Computed values

Crystal, Method, Shortest bond from adsorbate Ir to surface Ir [Å], Shortest bond from adsorbate C to surface Ir [Å], Longest Ir-C bond length within the adsorbate [Å], Longest C-O bond length within the adsorbate [Å]
Ir(CO)3 adsorbed on Ir(111), rev-vdW-DF2, 2.61, 1.99, 2.10, 1.18